Simulation summary

MACE-MPA-0 (machine-learned potential) predicts that CsSc5S8 (C2/m, monoclinic) has a bulk elastic modulus of 45 GPa.
MACE-MPA-0 (machine-learned potential) gives MAX-phase V2GaC a bulk elastic modulus of 176 GPa.
r²SCAN gives Ir3PtPd3Al (C2/c, monoclinic) a bulk elastic modulus of 258 GPa.
MACE-MPA-0 (machine-learned potential) gives SnPb2Se3 (P-3m1, trigonal) a bulk elastic modulus of 45 GPa.
r²SCAN gives CoNiPt2 (P-6m2, hexagonal) a bulk elastic modulus of 230 GPa.
HSE06 predicts that LaYSbBi (R3m, rhombohedral) has a bulk elastic modulus of 57 GPa.
PET-OMAD-S (machine-learned potential) predicts that Sc3Pd2Sn4 (P-6, hexagonal) has a bulk elastic modulus of 91 GPa.
GGA-PBEsol predicts that ordered CoGa0.8Al0.2 (P4/mmm, tetragonal) has a bulk elastic modulus of 200 GPa.
GGA-PBEsol predicts that K2CdSiTe4 (I-42m) has a bulk elastic modulus of 20 GPa.
GFN1-xTB (tight binding) predicts that AuRh7 (Fm-3m) has a bulk elastic modulus of 181 GPa.
r²SCAN predicts that CdSiCl6 (R-3, rhombohedral) has a bulk elastic modulus of 34 GPa.
PET-OMAD-S (machine-learned potential) predicts that Cu7Ag (Fm-3m, cubic) has a bulk elastic modulus of 148 GPa.
GGA-PBEsol gives InGa3Al2N6 (C222, orthorhombic) a bulk elastic modulus of 182 GPa.
SevenNet-0 (machine-learned potential) predicts that CaCoRuGe2 (C2) has a bulk elastic modulus of 94 GPa.
GGA-PBEsol gives Sc4InC2Pb (P-6m2, hexagonal) a bulk elastic modulus of 92 GPa.
GGA-PBEsol gives Cd2Hg4Se3Te3 (P3m1) a bulk elastic modulus of 46 GPa.